Calculated properties

optB88-vdW predicts that ZrS2 (zirconium disulfide) in P2_1/c (biaxially strained by +0.8% in the (010) plane) has a calculated bandgap energy of 0.64 eV. Experimentally, unstrained ZrS2 (1T, P-3m1) has a band gap of 1.68 eV.
PBE+D3(BJ) predicts that Sb2SSeTe in R3m (-0.75% biaxial strain in the (0001) plane) has a lowest ω_opt(Γ) (< 0 if imaginary) of 50.77 cm-1.
DFT-PBE gives NiPdSi2 in P2_1 (biaxially strained by -1% in the (010) plane) a volume per atom of 13.0 Å³ per atom.
DFT-r2SCAN gives Cr2WTaP4 in Amm2 a maximum first-shell bond length around chromium of 2.387 Å.
MACE-MPA-0+D3(BJ) (machine-learned potential) predicts that TaNbS5 in P1 (remark: without LO-TO splitting) has a highest-frequency Γ mode without LO–TO splitting of 407 cm-1.
DFT-r2SCAN gives Pt2MoNb in Pm (biaxially strained by +1% in the (001) plane) a DOS near E_F (about ±0.2 eV) of 0.826 states/eV per atom, an elastic strain energy of 3.532 meV/atom and an avg. in-plane stress (+ = tension) of 3.806 GPa.
DFT-PBEsol gives Ga2BiLuO6 in P-3m1 a m_e* of 0.38 m₀.
DFT-PBE predicts that TiHfPb2O6 in P4/mmm has a theoretical density of 9.053 g/cc, an average nearest-neighbor distance of 2.161 Å, a unit-cell edge length a of 4.089 Å, a c-axis length of 8.082 Å and an average nearest-neighbor distance at the 6-coordinate Hf site of 2.068 Å.
DFT-PBE predicts that Ru2GeSi in P2_1 (uniaxially strained by +1.6% along [010]) has a maximum first-shell bond length around ruthenium of 2.989 Å and a strain averaged over the two transverse directions of -0.563 %.
DFT-PBE gives CuInO2 (copper indium oxide) in P3m1 (in the unit cell of CuGaO2) a DOS near E_F (about ±0.2 eV) of 0.437 states/eV per atom and an average electron speed at the Fermi level of 1.957 10⁵ m/s.
PET-OMat-S (machine-learned potential) predicts that OsCrO6 in P4/mbm (remark: without LO-TO splitting) has a highest-frequency Γ mode without LO–TO splitting of 895 cm-1.
DFT-PBE predicts that 4H-silicon carbide (biaxially strained by -3% in the (0001) plane) has a strain perpendicular to the (0001) plane of 0.610 %.
HSE06@PBE predicts that Nb2O5 in Cmmm (+0.8% uniaxial strain along [100]) has a calculated bandgap energy of 3.38 eV. When unstrained Nb2O5 (amorphous) is measured, the band gap is 3.4 eV.
DFT-PBEsol gives WTaAs2 in Pmm2 (uniaxially strained by -0.5% along [001]) a volume per atom of 16.5 Å³ per atom.
DFT-PBEsol gives RuAg in P-6m2 a volume per atom of 14.9 Å³ per atom.
DFT-PBEsol gives Cr3ZrN4 in Cmmm (at a pressure of 9 GPa) a DOS near E_F (about ±0.2 eV) of 0.623 states/eV per atom, a spin polarization near the Fermi level of 49.51 % and a highest spin magnetic moment among all atomic sites of 2.376 μB.